Simulation summary

| Formula | Space group | Method | Remark | Result |
|---|---|---|---|---|
| HfRh on amorphous Al2O3 | - | r2SCAN with HSE06 band edges | a learned potential made the glass; doubtful | EF − Ev at the interface 4.41 eV |
| monoclinic gallium oxide (100) on top of lead zirconate (001) | - | r2SCAN+rVV10 with HSE06 band edges | - | hole barrier from the film into the substrate -1.22 eV; electron barrier from the substrate into the film -0.586 eV |
| InGaO₃ (101̄2) covered by trigonal lanthanum oxide (0001), coincidence cell 3 | - | r2SCAN+rVV10 | - | work of separation 1.43 J/m²; minimum interfacial distance 1.85 angstrom; interface dipole barrier -1.67 eV |
| strontium hafnate (001) on top of germanium nitride (101̄0) | - | r2SCAN+rVV10 with HSE06 band edges | - | hole barrier from the film into the substrate -0.220 eV; electron barrier from the substrate into the film 1.70 eV |
| hexagonal molybdenum disulfide (0001) on top of lead fluoride (111) | - | r2SCAN+rVV10 with HSE06 band edges | - | hole barrier from the film into the substrate 1.78 eV; electron barrier from the substrate into the film -2.20 eV |
| ScAl₃N₄ (010) [wurtzite (11-20)] covered by monoclinic HZO (102̄) [ferroelectric hafnia (210)] | - | r2SCAN+rVV10 | - | work of separation 2.04 J/m²; minimum interfacial distance 1.80 angstrom; interface dipole barrier 0.225 eV |
| beryllium oxide (112̄0) on top of KErTe₂ (101̄4) | - | r2SCAN+rVV10 with HSE06 band edges | 4f levels left out | hole barrier from the film into the substrate -4.17 eV; electron barrier from the substrate into the film 3.77 eV |
| indium monoselenide (0001) (P6₃/mmc) covered by thorium dioxide (111) | - | r2SCAN+rVV10 | - | work of separation 0.451 J/m²; minimum interfacial distance 3.40 angstrom; interface dipole barrier 0.247 eV |
| Be₂RuNi₂Th | Cmmm, #65 | DFT (r2SCAN) | - | modulus of rigidity 85 GPa; Young modulus 216 GPa |
| Hg₀.₆₈₇₅Cd₀.₃₁₂₅Te/cadmium telluride heterojunction, coherently strained to (001)-oriented CdTe | - | HSE06+SOC | - | electron barrier from the first layer into the second layer 0.822 eV; hole barrier from the first layer into the second layer 0.339 eV; computed bandgap of the first layer 0.105 eV; computed bandgap of the second layer 1.27 eV |
| holmium arsenide (100) covered by lanthanum monosulfide (100) | - | r2SCAN+rVV10 | - | work of separation 1.80 J/m²; minimum interfacial distance 2.90 angstrom; work function of the film minus that of the substrate -1.97 eV |
| arsenic telluride (001) covered by lead telluride (110) | - | r2SCAN+rVV10 | - | work of separation 0.387 J/m²; minimum interfacial distance 3.08 angstrom; interface dipole barrier -0.0146 eV |
| gallium fluoride (0001) on top of rhombohedral gallium oxide (0001), coincidence cell 2 | - | r2SCAN+rVV10 with HSE06 band edges | - | hole barrier from the film into the substrate -3.24 eV; electron barrier from the substrate into the film -0.108 eV |
| CaPdF₆ (011̄2) covered by gold (111) | - | r2SCAN+rVV10 | this method failed a lab check: work of separation | work of separation 0.525 J/m² |
| magnesium fluoride (110) covered by Ti₅Si₄ (100) | - | r2SCAN+rVV10 | this method failed a lab check: work of separation | work of separation 0.850 J/m² |
| lithium (100) covered by MnPd (001) | - | r2SCAN+rVV10 | - | work of separation 2.52 J/m²; minimum interfacial distance 2.53 angstrom; work function of the film minus that of the substrate 1.60 eV |